gaseous AlHF2, name: difluorohydridoaluminium by binary-encounter-Bethe (BEB) theory on G0W0 levels//ωB97X-D3(BJ) (remark: not checked against measurements) => total electron-impact ionization cross section at 15 eV 0.114 Å², total electron-impact ionization cross section at 20 eV 1.04 Å², total electron-impact ionization cross section at 30 eV 2.70 Å², total electron-impact ionization cross section at 50 eV 4.30 Å², total electron-impact ionization cross section at 70 eV 4.88 Å², total electron-impact ionization cross section at 100 eV 5.06 Å²
gaseous BOF, name: fluorooxoboron by binary-encounter-Bethe (BEB) theory on G0W0 levels//ωB97X-D3(BJ) (remark: not checked against measurements) => total electron-impact ionization cross section at 15 eV 0.126 Å², total electron-impact ionization cross section at 20 eV 0.731 Å², total electron-impact ionization cross section at 30 eV 1.99 Å², total electron-impact ionization cross section at 50 eV 3.35 Å², total electron-impact ionization cross section at 70 eV 3.88 Å², total electron-impact ionization cross section at 100 eV 4.08 Å²
gaseous (COF)2, name: oxalyl fluoride by binary-encounter-Bethe (BEB) theory on G0W0 levels//ωB97X-D3(BJ) (remark: not checked against measurements) => total electron-impact ionization cross section at 15 eV 0.122 Å², total electron-impact ionization cross section at 20 eV 1.06 Å², total electron-impact ionization cross section at 30 eV 3.44 Å², total electron-impact ionization cross section at 50 eV 6.16 Å², total electron-impact ionization cross section at 70 eV 7.32 Å², total electron-impact ionization cross section at 100 eV 7.83 Å²
gaseous BO2, name: boron dioxide by binary-encounter-Bethe (BEB) theory on Hartree-Fock orbitals with an ωB97M-V threshold (remark: not checked against measurements) => total electron-impact ionization cross section at 15 eV 0.114 Å², total electron-impact ionization cross section at 20 eV 0.603 Å²
gaseous AlF3(CO), name: carbonyltrifluoroaluminium by binary-encounter-Bethe (BEB) theory on G0W0 levels//ωB97X-D3(BJ) (remark: not checked against measurements) => total electron-impact ionization cross section at 15 eV 0.00956 Å², total electron-impact ionization cross section at 20 eV 1.11 Å², total electron-impact ionization cross section at 30 eV 3.73 Å², total electron-impact ionization cross section at 50 eV 6.56 Å², total electron-impact ionization cross section at 70 eV 7.73 Å², total electron-impact ionization cross section at 100 eV 8.23 Å²
gaseous BOCl2, name: dichlorooxoboron by binary-encounter-Bethe (BEB) theory on G0W0 levels//ωB97X-D3(BJ) (remark: not checked against measurements) => total electron-impact ionization cross section at 15 eV 0.705 Å², total electron-impact ionization cross section at 20 eV 2.77 Å², total electron-impact ionization cross section at 30 eV 5.84 Å², total electron-impact ionization cross section at 50 eV 8.55 Å², total electron-impact ionization cross section at 70 eV 9.21 Å², total electron-impact ionization cross section at 100 eV 9.05 Å²